Relaxed structures from a DFT study of these cases:
- an O vacancy with added 2 H near the interface of orthorhombic HfO2(100) on amorphous SiO2
- an O vacancy near the interface of orthorhombic HfO2(100) on amorphous SiO2

They can include metastable forms and reference structures, such as a clean host or a free molecule. Learned potentials proposed many of the starting structures, and made any amorphous part.

A periodic cell (H2Hf50O173Si37, charge +2), relaxed in r2SCAN:
262
Lattice="11.2608 0 0 0.0512 11.2991 0 0 0 25.829" pbc="T T T"
O 11.133 10.237 0.031
O 6.684 1.085 0.14
O 2.851 6.02 0.128
O 4.917 7.661 0.213
O 9.251 1.897 0.292
O 0.321 6.757 0.303
O 7.221 8.848 0.276
O 4.837 4.133 0.419
O 2.424 10.916 0.38
Hf 2.399 1.834 0.929
Hf 9.063 4.104 0.926
Hf 1.076 4.95 0.913
Hf 3.526 9.286 1.047
Hf 4.597 5.88 1.243
Hf 11.233 8.573 1.157
Hf 6.787 10.694 1.239
Hf 5.869 2.785 1.337
Hf 10.414 0.61 1.42
Hf 8.182 7.375 1.381
O 4.214 1.59 1.79
O 10.855 3.685 1.833
O 8.74 10.699 1.753
O 6.534 6.175 1.859
O 1.835 8.413 1.873
O 7.664 3.315 2.408
O 2.011 3.388 2.433
O 5.313 10.054 2.398
O 0.934 1.089 2.454
O 9.881 7.898 2.534
O 3.214 5.565 2.633
O 8.845 5.581 2.569
O 4.138 7.886 2.646
O 6.462 1.011 2.721
O 10.991 10.183 2.663
O 0.712 6.106 2.942
O 5.288 3.967 3.043
O 7.473 8.604 3.007
O 3.006 10.672 3.032
O 9.761 1.612 3.12
Hf 4.585 0.507 3.584
Hf 0.257 2.836 3.586
Hf 7.018 5.091 3.61
Hf 2.395 7.29 3.576
Hf 9.225 9.658 3.678
Hf 5.619 8.556 3.941
Hf 7.914 1.805 3.991
Hf 3.411 4.052 3.976
Hf 10.252 6.278 3.984
Hf 1.25 10.838 3.958
O 3.469 1.951 4.468
O 10.292 4.215 4.515
O 5.793 6.488 4.475
O 1.24 8.744 4.492
O 8.058 11.046 4.528
O 0.5 1.288 5.036
O 7.271 3.555 5.043
O 9.522 8.074 5.037
O 5.033 10.313 5.018
O 2.73 5.8 5.087
O 1.66 3.534 5.211
O 8.419 5.808 5.205
O 10.653 10.344 5.239
O 6.143 1.29 5.301
O 3.932 8.044 5.27
O 4.651 4.245 5.709
O 0.148 6.503 5.724
O 6.91 8.788 5.697
O 2.431 11.035 5.736
O 9.112 2.014 5.768
Hf 2.292 1.79 6.247
Hf 9.071 4.071 6.25
Hf 4.56 6.305 6.231
Hf 0.06 8.6 6.216
Hf 6.824 10.844 6.243
Hf 10.32 0.626 6.579
Hf 5.849 2.875 6.606
Hf 1.344 5.11 6.605
Hf 8.075 7.4 6.562
Hf 3.625 9.634 6.593
O 6.39 6.222 7.117
O 1.895 8.488 7.102
O 4.116 1.749 7.175
O 10.886 3.949 7.166
O 8.632 10.791 7.178
O 0.816 1.147 7.627
O 3.135 5.631 7.643
O 9.848 7.94 7.633
O 5.384 10.205 7.641
O 7.62 3.426 7.698
O 8.75 5.668 7.838
O 11.01 10.165 7.788
O 6.518 1.148 7.941
O 1.983 3.375 7.907
O 4.228 7.963 7.927
O 0.743 6.241 8.342
O 5.269 3.963 8.381
O 7.485 8.533 8.366
O 3.043 10.79 8.366
O 9.74 1.737 8.452
Hf 2.433 7.402 8.811
Hf 9.2 9.675 8.829
Hf 4.731 0.62 8.87
Hf 0.171 2.89 8.911
Hf 6.943 5.202 8.872
Hf 1.187 10.852 9.123
Hf 3.451 4.068 9.234
Hf 10.142 6.425 9.176
Hf 7.889 1.935 9.294
Hf 5.671 8.664 9.307
O 5.699 6.57 9.697
O 1.26 8.776 9.667
O 10.319 4.364 9.845
O 3.546 1.958 9.921
O 8.275 11.217 10.002
O 0.591 1.286 10.212
O 2.761 5.835 10.174
O 9.547 8.143 10.243
O 5.099 10.447 10.236
O 10.668 10.337 10.309
O 7.323 3.699 10.372
O 8.369 5.974 10.43
O 6.172 1.454 10.589
O 1.646 3.563 10.575
O 3.992 8.193 10.773
O 4.679 4.248 10.976
O 0.044 6.593 11.022
O 6.928 8.897 11.027
O 2.212 10.905 11.056
O 9.147 2.212 11.188
Hf 2.276 1.645 11.393
Hf 4.524 6.321 11.408
Hf 0.119 8.663 11.401
Hf 9.033 4.282 11.478
Hf 9.726 0.34 11.564
Hf 1.285 5.257 11.722
Hf 6.61 10.91 11.66
Hf 8.152 7.551 11.926
Hf 5.962 3.02 12.059
Hf 3.255 9.649 12.229
O 6.351 6.262 12.253
O 1.802 8.316 12.321
O 10.906 4.037 12.496
H 0.387 1.623 12.592
O 3.001 5.735 12.633
O 8.332 10.945 12.6
O 3.433 0.93 12.891
O 9.846 8.31 12.865
O 10.921 10.526 12.932
O 8.84 5.778 13.003
O 6.026 1.217 13.087
O 5.128 10.287 13.083
O 1.966 3.342 13.232
O 7.608 3.7 13.177
Si 0.38 2.912 13.364
O 4.596 3.393 13.491
O 4.482 7.159 13.697
O 7.162 8.092 13.675
Si 4.735 0.468 13.778
O 1.108 6.02 13.803
Si 6.091 6.922 13.785
Si 10.308 9.427 13.998
Si 7.987 4.989 14.176
Si 2.828 6.38 14.203
O 2.718 9.938 14.161
Si 3.27 3.596 14.347
H 0.406 6.501 14.255
O 10.994 2.576 14.732
O 6.628 5.711 14.732
O 0.33 8.795 14.748
O 3.201 5.037 15.046
O 9.163 9.662 15.108
Si 1.894 9.023 15.194
O 2.543 7.549 15.272
O 4.68 0.687 15.386
O 2.872 2.47 15.435
O 8.95 4.858 15.455
O 0.329 0.29 15.926
Si 11.016 1.773 16.144
O 9.486 7.343 16.335
Si 4.067 1.87 16.359
O 9.466 1.641 16.53
O 5.071 3.15 16.512
Si 9.159 8.932 16.579
Si 9.46 5.771 16.726
O 1.777 9.601 16.715
O 10.887 5.122 17.13
O 0.585 2.691 17.174
Si 0.507 10.5 17.153
O 7.492 3.105 17.333
O 7.732 9.102 17.364
O 10.39 9.647 17.372
Si 8.707 2.201 17.841
Si 6.021 3.582 17.755
O 3.602 1.446 17.853
O 8.591 5.568 18.042
Si 11.136 3.827 18.096
O 6.06 5.154 18.163
O 0.686 0.115 18.468
O 8.148 0.937 18.646
O 9.776 3.118 18.656
Si 7.041 8.886 18.848
O 5.539 2.716 19.027
Si 7.324 5.801 18.991
O 5.428 9.011 19.127
Si 4.207 1.854 19.332
O 0.799 4.247 19.323
O 7.32 7.369 19.28
O 1.294 6.861 19.639
O 7.742 9.937 19.848
O 0.639 9.367 19.92
Si 8.424 0.061 19.97
Si 0.317 10.931 19.96
O 4.635 0.517 20.101
O 10.027 11.138 20.209
Si 1.208 5.406 20.349
O 3.284 2.68 20.393
O 7.498 5.05 20.405
O 3.095 8.678 20.428
Si 1.552 8.205 20.512
Si 4.7 8.757 20.577
O 2.669 5.133 20.952
O 1.033 0.456 21.095
O 7.91 0.913 21.211
O 5.113 4.353 21.178
O 5.227 7.411 21.312
Si 3.6 3.922 21.426
O 0.184 5.491 21.609
Si 4.678 0.16 21.688
Si 6.608 4.621 21.686
O 5.11 9.901 21.658
O 0.986 7.948 22.017
O 7.243 3.273 22.282
O 3.266 0.371 22.387
Si 7.208 1.676 22.405
Si 1.703 0.655 22.533
O 5.705 1.099 22.511
O 6.51 5.766 22.832
Si 0.417 6.613 22.762
Si 5.474 7.014 22.863
O 3.422 3.683 23.028
O 1.431 2.139 23.125
O 4.082 6.7 23.616
O 10.324 6.736 23.633
O 1.198 10.89 23.639
O 6.176 8.218 23.722
O 8.063 1.37 23.756
O 1.59 6.233 23.797
Si 2.546 2.848 24.103
Si 2.8 6.959 24.602
O 3.335 1.738 24.957
O 2.628 8.484 25.127
Si 7.887 1.914 25.237
Si 10.126 6.421 25.221
Si 5.858 8.687 25.211
Si 1.122 11.072 25.22
O 1.879 3.57 25.465
O 10.623 4.768 25.483
O 7.399 3.417 25.599
O 5.184 10.111 25.603
O 0.575 1.242 25.756
O 8.584 5.878 25.792
O 9.625 7.971 25.814

A periodic cell (H2Hf50O173Si37, charge +3, net moment 1 μB), relaxed in r2SCAN:
262
Lattice="11.2608 0 0 0.0512 11.2991 0 0 0 25.829" pbc="T T T"
O 2.784 5.986 0.013
O 11.099 10.222 0.02
O 6.679 1.076 0.118
O 4.659 7.777 0.243
O 9.238 1.89 0.273
O 0.288 6.734 0.254
O 7.097 8.817 0.293
O 4.822 4.175 0.391
O 2.398 10.837 0.352
Hf 2.385 1.827 0.944
Hf 9.024 4.098 0.91
Hf 1.013 4.918 0.9
Hf 11.223 8.552 1.135
Hf 4.545 5.925 1.191
Hf 6.794 10.716 1.25
Hf 5.846 2.802 1.304
Hf 10.406 0.605 1.41
Hf 8.149 7.387 1.368
Hf 3.597 9.499 1.363
O 1.89 8.401 1.732
O 8.736 10.684 1.725
O 4.21 1.586 1.794
O 10.819 3.685 1.826
O 6.463 6.224 1.827
O 7.636 3.331 2.381
O 1.982 3.399 2.422
O 0.931 1.088 2.452
O 9.863 7.908 2.514
O 5.343 10.09 2.477
O 3.172 5.586 2.556
O 8.792 5.606 2.558
O 6.467 1.042 2.7
O 10.994 10.181 2.653
O 4.101 7.949 2.791
O 0.669 6.137 2.888
O 5.266 3.977 3.019
O 7.468 8.604 3.022
O 3.022 10.703 3.027
O 9.752 1.615 3.101
Hf 0.237 2.851 3.59
Hf 6.987 5.108 3.596
Hf 2.321 7.276 3.56
Hf 4.645 0.576 3.652
Hf 9.212 9.671 3.676
Hf 3.4 4.078 3.947
Hf 7.92 1.833 3.985
Hf 10.208 6.303 3.981
Hf 5.64 8.563 4.034
Hf 1.227 10.868 3.982
O 3.457 1.987 4.45
O 10.274 4.242 4.488
O 5.804 6.497 4.49
O 1.257 8.773 4.457
O 8.043 11.073 4.508
O 0.489 1.312 5.024
O 7.259 3.586 5.025
O 2.74 5.831 5.037
O 9.52 8.101 5.031
O 5.022 10.35 5.053
O 1.652 3.564 5.19
O 8.416 5.839 5.215
O 10.669 10.365 5.228
O 6.115 1.325 5.267
O 4.019 8.06 5.422
O 9.099 2.041 5.747
O 4.633 4.256 5.689
O 0.171 6.543 5.673
O 6.931 8.835 5.727
O 2.44 11.063 5.729
Hf 9.055 4.098 6.249
Hf 0.039 8.634 6.223
Hf 2.294 1.821 6.251
Hf 4.572 6.282 6.261
Hf 6.819 10.892 6.273
Hf 10.309 0.653 6.586
Hf 5.846 2.901 6.619
Hf 1.339 5.137 6.579
Hf 8.08 7.437 6.598
Hf 3.639 9.675 6.653
O 10.882 3.986 7.124
O 1.878 8.532 7.09
O 8.64 10.804 7.144
O 4.105 1.803 7.181
O 6.383 6.272 7.154
O 0.819 1.182 7.598
O 3.11 5.683 7.629
O 9.855 7.971 7.626
O 7.614 3.472 7.692
O 5.402 10.243 7.673
O 10.994 10.213 7.813
O 6.492 1.216 7.907
O 1.974 3.419 7.888
O 8.752 5.704 7.852
O 4.176 8.057 8.098
O 0.719 6.261 8.31
O 9.741 1.771 8.396
O 5.265 4.02 8.381
O 7.488 8.545 8.402
O 3.045 10.854 8.389
Hf 2.354 7.442 8.784
Hf 4.726 0.679 8.927
Hf 0.163 2.934 8.88
Hf 6.969 5.223 8.892
Hf 9.16 9.751 8.882
Hf 1.187 10.91 9.131
Hf 3.454 4.042 9.248
Hf 10.143 6.478 9.19
Hf 7.912 1.924 9.303
Hf 5.686 8.736 9.382
O 1.244 8.839 9.666
O 10.339 4.417 9.813
O 5.733 6.608 9.762
O 8.083 11.208 9.836
O 3.506 2.001 9.948
O 0.597 1.359 10.155
O 2.802 5.9 10.2
O 9.582 8.188 10.247
O 5.14 10.513 10.267
O 7.339 3.737 10.382
O 10.631 10.462 10.367
O 8.39 6 10.453
O 6.175 1.518 10.587
O 1.664 3.642 10.557
O 4.658 4.283 11.003
O 0.108 6.616 11.022
O 4.121 8.27 11.004
O 9.217 2.25 11.085
O 6.999 8.938 11.089
O 2.155 10.962 11.094
Hf 4.552 6.343 11.381
Hf 0.115 8.748 11.426
Hf 2.18 1.684 11.525
Hf 9.104 4.281 11.464
Hf 10.147 0.562 11.741
Hf 1.389 5.304 11.664
Hf 6.76 10.969 11.656
Hf 8.188 7.553 11.948
Hf 6.009 3.035 12.043
O 1.786 8.405 12.312
Hf 3.254 9.738 12.302
O 6.283 6.293 12.383
H 0.473 1.496 12.504
O 11.003 4.151 12.485
O 8.523 11.181 12.479
O 3.441 0.855 12.923
O 2.918 6.041 12.85
O 9.862 8.282 12.869
O 8.859 5.753 13.007
O 11.011 10.422 13.002
O 6.071 1.242 13.079
O 5.203 10.293 13.095
O 7.676 3.655 13.177
O 2.003 3.439 13.261
O 4.624 3.379 13.458
O 7.306 8.073 13.749
Si 4.803 0.463 13.774
Si 0.426 3.666 13.874
Si 6.248 6.917 13.934
Si 10.323 9.355 14.04
Si 8.074 4.92 14.185
O 4.697 7.24 14.218
Si 3.331 3.582 14.35
O 2.776 9.785 14.27
Si 3.29 6.437 14.434
O 11.023 2.379 14.517
O 0.651 5.006 14.715
O 6.764 5.656 14.813
O 0.298 8.716 14.83
O 3.412 4.995 15.123
O 9.158 9.644 15.115
O 2.372 7.369 15.316
Si 1.855 8.913 15.254
O 4.729 0.682 15.383
O 2.909 2.458 15.425
O 9.048 4.77 15.465
H 0.472 5.122 15.674
O 0.313 0.21 15.944
Si 10.999 1.705 16.002
O 9.41 7.308 16.35
O 9.45 1.638 16.412
Si 4.096 1.846 16.357
O 5.103 3.118 16.523
Si 9.122 8.91 16.582
Si 9.449 5.745 16.737
O 1.744 9.507 16.773
O 0.566 2.701 16.983
O 10.917 5.14 17.146
Si 0.478 10.433 17.179
O 7.691 9.108 17.347
O 7.512 3.056 17.356
O 10.353 9.592 17.403
O 3.609 1.434 17.849
Si 8.744 2.136 17.776
Si 6.045 3.544 17.77
Si 11.169 3.76 18.024
O 8.617 5.491 18.067
O 6.081 5.12 18.163
O 0.651 0.032 18.507
O 8.252 0.843 18.577
O 9.832 3.039 18.589
Si 7.026 8.871 18.834
O 5.553 2.687 19.047
Si 7.337 5.775 18.994
O 5.412 8.975 19.11
O 0.882 4.157 19.22
O 7.338 7.35 19.238
Si 4.213 1.829 19.331
O 1.302 6.798 19.595
O 7.706 9.925 19.848
Si 8.429 0.03 19.957
O 0.613 9.292 20.035
Si 0.295 10.86 20.006
O 4.619 0.482 20.093
Si 1.176 5.329 20.275
O 10.009 11.061 20.293
O 3.3 2.656 20.401
O 7.489 5.05 20.424
O 3.091 8.611 20.425
Si 1.56 8.11 20.522
Si 4.694 8.728 20.559
O 2.582 5.064 21.002
O 1.033 0.426 21.098
O 7.883 0.965 21.13
O 5.077 4.404 21.186
O 5.252 7.393 21.296
Si 3.585 3.895 21.438
O 0.033 5.41 21.439
O 5.087 9.867 21.648
Si 4.67 0.129 21.678
Si 6.585 4.625 21.692
O 1.066 7.743 22.042
O 7.186 3.266 22.291
O 3.267 0.344 22.398
Si 7.197 1.665 22.372
Si 1.701 0.624 22.533
O 5.711 1.05 22.501
Si 0.337 6.418 22.674
O 6.516 5.773 22.849
Si 5.447 6.987 22.843
O 3.446 3.623 23.042
O 1.426 2.105 23.136
O 4.018 6.559 23.489
O 1.494 5.807 23.644
O 10.296 6.662 23.592
O 1.196 10.853 23.637
O 8.063 1.36 23.722
O 5.992 8.21 23.781
Si 2.543 2.808 24.111
Si 2.673 6.639 24.364
O 2.248 8.208 24.747
O 3.328 1.705 24.981
Si 7.881 1.902 25.205
Si 10.085 6.405 25.194
Si 1.096 11.048 25.216
Si 5.701 8.72 25.264
O 1.871 3.536 25.478
O 10.578 4.743 25.466
O 7.38 3.404 25.569
O 5.105 10.171 25.7
O 0.573 1.221 25.757
O 8.549 5.875 25.784
O 9.596 7.967 25.786

A periodic cell (H2Hf50O173Si37, charge +3, net moment 1 μB), relaxed in r2SCAN:
262
Lattice="11.2608 0 0 0.0512 11.2991 0 0 0 25.829" pbc="T T T"
O 2.8 6 0.03
O 11.111 10.23 0.025
O 6.685 1.087 0.132
O 4.683 7.782 0.233
O 9.243 1.901 0.287
O 0.3 6.74 0.274
O 7.113 8.822 0.292
O 4.826 4.183 0.42
O 2.409 10.846 0.354
Hf 2.396 1.833 0.948
Hf 9.036 4.107 0.92
Hf 1.027 4.923 0.907
Hf 11.238 8.559 1.143
Hf 4.556 5.945 1.204
Hf 6.802 10.719 1.248
Hf 5.851 2.807 1.321
Hf 3.608 9.498 1.347
Hf 10.412 0.61 1.414
Hf 8.161 7.39 1.371
O 1.904 8.404 1.742
O 8.743 10.688 1.731
O 4.216 1.583 1.805
O 10.831 3.687 1.836
O 6.478 6.22 1.839
O 7.649 3.328 2.398
O 1.992 3.397 2.432
O 0.939 1.086 2.462
O 9.876 7.906 2.52
O 5.347 10.086 2.468
O 3.192 5.58 2.573
O 8.806 5.603 2.559
O 6.474 1.034 2.713
O 11.001 10.181 2.653
O 4.127 7.929 2.759
O 0.69 6.133 2.903
O 5.279 3.958 3.047
O 7.477 8.605 3.021
O 3.028 10.688 3.03
O 9.76 1.609 3.113
Hf 0.247 2.843 3.595
Hf 6.998 5.1 3.605
Hf 2.353 7.276 3.569
Hf 4.647 0.567 3.653
Hf 9.224 9.666 3.677
Hf 7.924 1.825 3.994
Hf 3.406 4.067 3.956
Hf 10.223 6.295 3.978
Hf 5.648 8.553 4.018
Hf 1.231 10.863 3.98
O 3.459 1.973 4.46
O 10.282 4.23 4.498
O 5.805 6.49 4.496
O 1.253 8.762 4.452
O 8.051 11.061 4.52
O 0.493 1.304 5.041
O 7.265 3.575 5.04
O 2.737 5.815 5.05
O 9.523 8.089 5.029
O 5.027 10.332 5.044
O 1.659 3.547 5.197
O 8.421 5.825 5.205
O 10.667 10.36 5.228
O 6.126 1.31 5.281
O 3.99 8.045 5.372
O 4.637 4.25 5.7
O 0.164 6.523 5.682
O 6.931 8.817 5.719
O 2.435 11.047 5.727
O 9.104 2.026 5.761
Hf 0.053 8.616 6.212
Hf 2.291 1.805 6.259
Hf 9.066 4.083 6.252
Hf 4.564 6.286 6.262
Hf 6.826 10.868 6.264
Hf 10.315 0.646 6.6
Hf 5.838 2.896 6.622
Hf 1.331 5.114 6.584
Hf 8.08 7.411 6.58
Hf 3.626 9.649 6.632
O 10.89 3.952 7.136
O 6.383 6.254 7.141
O 1.885 8.495 7.079
O 4.122 1.758 7.156
O 8.638 10.802 7.175
O 0.82 1.164 7.629
O 3.109 5.648 7.64
O 9.856 7.947 7.621
O 7.614 3.44 7.699
O 5.395 10.213 7.652
O 8.742 5.68 7.83
O 11.012 10.18 7.785
O 6.517 1.167 7.933
O 1.985 3.39 7.899
O 4.189 8.001 8.043
O 0.719 6.233 8.309
O 9.743 1.748 8.436
O 5.25 3.999 8.382
O 7.489 8.551 8.381
O 3.042 10.828 8.363
Hf 2.368 7.396 8.793
Hf 9.203 9.685 8.839
Hf 4.732 0.643 8.878
Hf 0.178 2.917 8.921
Hf 6.961 5.198 8.881
Hf 1.188 10.882 9.135
Hf 10.134 6.421 9.184
Hf 7.897 1.941 9.308
Hf 3.415 4.091 9.265
Hf 5.684 8.691 9.349
O 5.762 6.594 9.739
O 1.276 8.809 9.655
O 10.26 4.359 9.774
O 3.548 1.994 9.896
O 8.273 11.221 9.992
O 0.589 1.326 10.216
O 2.808 5.907 10.231
O 9.545 8.135 10.227
O 5.122 10.478 10.23
O 10.671 10.342 10.313
O 7.313 3.709 10.381
O 8.352 5.981 10.449
O 6.177 1.475 10.608
O 1.672 3.633 10.591
O 4.669 4.243 11.004
O 0.073 6.57 10.976
O 4.123 8.243 10.956
O 2.233 10.959 11.03
O 9.14 2.209 11.145
O 6.954 8.915 11.075
Hf 2.285 1.691 11.387
Hf 4.567 6.305 11.361
Hf 0.099 8.642 11.384
Hf 9.067 4.272 11.457
Hf 9.73 0.352 11.566
Hf 6.607 10.931 11.682
Hf 1.356 5.39 11.91
Hf 8.152 7.556 11.968
Hf 5.991 3.033 12.098
Hf 3.234 9.687 12.234
O 1.775 8.366 12.278
O 10.931 3.958 12.392
O 6.244 6.296 12.452
H 0.529 1.62 12.618
O 8.325 10.996 12.609
O 9.832 8.379 12.838
O 3.42 0.942 12.907
O 3.135 6.09 12.871
O 10.912 10.603 12.95
O 8.897 5.763 12.982
O 6.011 1.241 13.11
O 5.129 10.303 13.086
O 2.013 3.447 13.241
O 7.694 3.669 13.183
Si 0.438 2.936 13.344
O 4.621 3.449 13.52
O 0.753 5.916 13.698
Si 4.724 0.473 13.794
O 7.309 8.055 13.775
H 11.12 6.004 14.038
Si 6.261 6.889 14.022
Si 10.299 9.487 13.994
Si 8.153 4.923 14.193
O 2.763 9.849 14.189
Si 3.291 3.603 14.387
Si 3.296 6.462 14.496
O 4.764 7.189 14.492
O 11.029 2.546 14.688
O 0.307 8.86 14.739
O 6.857 5.632 14.856
O 9.158 9.708 15.109
O 3.224 5.002 15.17
Si 1.858 8.982 15.2
O 2.388 7.464 15.307
O 4.672 0.664 15.402
O 2.87 2.44 15.421
O 9.2 4.824 15.41
O 0.344 0.288 15.962
Si 11.026 1.774 16.118
O 9.508 7.359 16.301
Si 4.057 1.85 16.367
O 9.472 1.667 16.498
O 5.065 3.127 16.501
Si 9.165 8.944 16.562
Si 9.538 5.793 16.713
O 1.772 9.567 16.719
O 0.592 2.708 17.135
O 10.951 5.195 17.218
Si 0.516 10.477 17.167
O 7.494 3.116 17.309
O 7.729 9.102 17.333
O 10.386 9.645 17.384
Si 6.02 3.582 17.734
Si 8.721 2.224 17.815
O 3.589 1.452 17.865
O 8.563 5.571 17.95
Si 11.171 3.833 18.084
O 6.041 5.159 18.124
O 0.741 0.023 18.515
O 8.167 0.96 18.628
O 9.793 3.143 18.627
Si 7.046 8.894 18.819
Si 7.32 5.807 18.929
O 5.54 2.73 19.02
O 5.434 9.032 19.108
O 7.315 7.371 19.244
Si 4.211 1.866 19.334
O 0.884 4.193 19.294
O 1.35 6.85 19.636
O 7.755 9.946 19.814
Si 8.428 0.074 19.947
Si 0.316 10.893 20.003
O 4.637 0.527 20.101
O 0.581 9.318 20.103
O 10.029 11.161 20.205
O 7.493 5.048 20.344
Si 1.203 5.381 20.311
O 3.303 2.688 20.412
O 3.1 8.718 20.433
Si 1.586 8.168 20.558
Si 4.711 8.79 20.557
O 2.605 5.104 21.044
O 1.033 0.459 21.11
O 7.892 0.913 21.191
O 5.096 4.415 21.186
O 5.224 7.435 21.291
Si 3.602 3.921 21.451
O 0.052 5.476 21.465
Si 6.618 4.646 21.64
O 5.138 9.918 21.649
Si 4.689 0.174 21.685
O 1.13 7.785 22.09
O 7.237 3.294 22.245
O 3.277 0.353 22.401
Si 7.206 1.697 22.378
Si 1.714 0.642 22.538
O 5.702 1.125 22.512
Si 0.372 6.465 22.703
O 6.559 5.809 22.786
Si 5.466 7.002 22.822
O 3.472 3.637 23.057
O 1.447 2.12 23.152
O 4.058 6.55 23.506
O 10.325 6.701 23.615
O 1.207 10.869 23.642
O 8.062 1.401 23.736
O 1.516 5.826 23.67
O 6.016 8.219 23.77
Si 2.567 2.822 24.12
Si 2.709 6.648 24.375
O 2.291 8.219 24.766
O 3.349 1.718 24.993
Si 7.883 1.921 25.221
Si 10.101 6.416 25.206
Si 1.104 11.059 25.218
Si 5.722 8.726 25.252
O 1.889 3.546 25.488
O 10.591 4.751 25.477
O 7.381 3.42 25.594
O 5.122 10.177 25.69
O 0.581 1.23 25.766
O 8.562 5.884 25.786
O 9.61 7.977 25.8
